First-principles data

At the DFT-PBE level, HfZrW3Ti3Si8 (Pmm2) (remark: doubtful: the cell and its end members may not have kept one structure) shows an energy of mixing from Zr2W3Ti3Si8 and Hf2W3Ti3Si8 in the Pmm2 structure of -0.852 meV/atom.